DFT-HSE06 predicts that the point defect Cᵢ in a-O₀.₆₆₆₇Zr₀.₃₃₃₃ (remark: this method missed its lab check; a learned potential made the glass) has a standard deviation over sites of the vertical level above valence band (charge -1 to -2) of 0.43 eV, a standard deviation over sites of the vertical level above valence band (charge -2 to -1) of 0.22 eV, a standard deviation over sites of the vertical level above valence band (charge -3 to -2) of 0.25 eV, a standard deviation over sites of the vertical level above valence band (charge -3 to -4) of 0.17 eV and a standard deviation over sites of the vertical level above valence band (charge -4 to -3) of 0.40 eV.
DFT-HSE06 predicts that interstitial Au in amorphous Al2O3 (remark: this method missed its lab check; a learned potential made the glass) has a standard deviation over sites of the vertical level above valence band (charge +3 to +2) of 0.47 eV, a standard deviation over sites of the vertical level above valence band (charge +2 to +1) of 0.46 eV, a standard deviation over sites of the vertical level above valence band (charge 0 to +1) of 0.42 eV, a standard deviation over sites of the vertical level above valence band (charge 0 to -1) of 0.45 eV and a standard deviation over sites of the vertical level above valence band (charge -1 to 0) of 0.33 eV.
DFT-HSE06 predicts that the point defect Al(Hf) in a-O₀.₆₆₆₇Hf₀.₃₃₃₃ (remark: this method missed its lab check; a learned potential made the glass; only 3 of 6 sites gave a value) has a standard deviation over sites of the vertical level above valence band (charge 0 to -1) of 0.48 eV.
DFT-HSE06 predicts that the point defect Cuᵢ in a-Al₀.₅N₀.₅ (remark: this method missed its lab check in oxides; a learned potential made the glass) has a standard deviation over sites of the vertical level above valence band (charge +2 to +1) of 0.48 eV, a standard deviation over sites of the vertical level above valence band (charge 0 to +1) of 0.65 eV and a standard deviation over sites of the vertical level above valence band (charge -1 to 0) of 0.50 eV.